Ra2CuGe2O7 (P-421m) | r²SCAN+U | mean Bader effective charge QB of Ra 1.68 e | mean Bader effective charge QB of Cu 1.23 e | mean Bader effective charge QB of Ge 2.41 e | mean Bader effective charge QB of O -1.34 e
Cu(BF4)2 (C2/m) | r²SCAN+rVV10 shifted to the HSE06 gap | refractive index in the long-wavelength limit 1.38 | high-frequency dielectric constant 1.89 | index of refraction at 589 nm 1.38 | birefringence Δn at long wavelengths 0.074 | birefringence (λ = 589 nm) 0.080 | Abbe value 100
TiTaGe2Sb2 (P4mm) | r2SCAN | Ti-site Vzz -2.37 ×10²¹ V/m² | ηQ(Ti) 0.00 | Ti quadrupolar coupling magnitude 14.2 MHz | Ti NQR frequency ν_NQR (highest line) 3.03 MHz | Ta-site Vzz -15.5 ×10²¹ V/m² | ηQ(Ta) 0.00
HfZr2TiN (P4/mmm) | r2SCAN | N 2p orbital occupancy per atom 4.1 | N 2p-band center vs. EF (occupied states) -4.77 eV